Calculated properties

We ran RPBE//rev-vdW-DF2 on the reaction CCN* → C2* + N* on Co/Si-terminated CoSi(100) (remark: not checked against measurements) and found that its reaction energy (each species adsorbed separately) is 0.63 eV.
We ran r²SCAN+rVV10//rev-vdW-DF2 on the surface reaction SiCl3CH3_ads → CH3_ads + SiCl3_ads over Cu(111) (remark: not checked against measurements) and found that its reaction energy (each species adsorbed separately) is 0.22 eV.
When the reaction HCl* → Cl* + H* on Si-terminated C54-TiSi2(111) precovered with 8.8 Si per nm² (supercell area of 1.36 nm²) is calculated with optB88-vdW//rev-vdW-DF2 (remark: not checked against measurements), the reaction energy (each species adsorbed separately) is -0.94 eV.
We ran r²SCAN+rVV10//rev-vdW-DF2 on Mo(acac)2(ad) → Mo(acac)(ad) + acac(ad) on the (110) face of molybdenum (acac: acetylacetonate) (remark: this method puts whole depositions too far uphill) and found that its reaction energy (each species adsorbed separately) is 0.39 eV.
We ran optB88-vdW//rev-vdW-DF2 on Al(CH3)3* + RhCl(CO)2* → Al(CH3)3Cl* + Rh(CO)2* on Rh(211) (remark: this method puts whole depositions too far uphill; a pose with a barely broken bond is lower) and found that its reaction energy (each species adsorbed separately) is 0.61 eV.
We ran rev-vdW-DF2 on the reaction Ru(CH2CHCH2)2* + O* → Ru(CH2CHCH2)* + CH2CHCH2O* on Ru(0001) (remark: this method puts whole depositions too far uphill) and found that its reaction energy (each species adsorbed separately) is 0.84 eV.
When the reaction TaCl5* + AlCl2* → TaCl4* + AlCl3* on the Al-terminated Al3Ta(110) surface is calculated with RPBE//rev-vdW-DF2 (remark: this method puts whole depositions too far uphill; the program warned about an electronic state), the reaction energy (each species adsorbed separately) is -1.34 eV.
When the etch step (*Ge)GeCl3 → *GeCl + GeCl2(g) (GeCl2 leaving; once the site has reacted with 2 Cl2) on Ge(100)-(2×1), with one Cl on each dimer atom (1.28 nm² cell) is calculated with RPBE//r²SCAN+rVV10 (remark: not checked against measurements; includes the strain of a crowded layer), the reaction energy (to the adsorbed products, before desorption) is -0.71 eV.
We ran r²SCAN+rVV10//rev-vdW-DF2 on the reaction SiCH3* + H* → CH4* + Si* on Si-terminated NiSi2(111) (remark: not checked against measurements) and found that its reaction energy (each species adsorbed separately) is 0.17 eV.
We ran rev-vdW-DF2//r²SCAN+rVV10 on the reaction O-H* + HfCpCl3 → O-HfCl3* + CpH (HfCpCl3 = trichloro(cyclopentadienyl)hafnium) on OH-covered Cu2O(100) (5.6 bridging OH per nm²), a model for native Cu oxide (surface cell area 1.43 nm²) (remark: not checked against measurements) and found that its reaction energy (from the separated reactants to the adsorbed products) is -0.72 eV, its reaction energy (from the separated reactants to the separated products) is -0.61 eV and its desorption energy of the gaseous product is 0.11 eV.
We ran rev-vdW-DF2 on the reaction Ir(cyclo[CCH2CH2CHCHCH2CH2CH])(MeCp)* → Ir(MeCp)* + cyclo[CCH2CH2CHCHCH2CH2CH]* on Ir(211) (remark: this method puts whole depositions too far uphill) and found that its reaction energy (each species adsorbed separately) is -0.39 eV.
We ran r²SCAN+rVV10//rev-vdW-DF2 on the dissociation of CHCCH* into CHC* and CH* on the Ni/Si-terminated NiSi(111) surface precovered with 10.4 Si atoms per nm² (supercell area of 1.16 nm²) (remark: not checked against measurements; the surface itself rearranges) and found that its reaction energy (each species adsorbed separately) is -0.44 eV.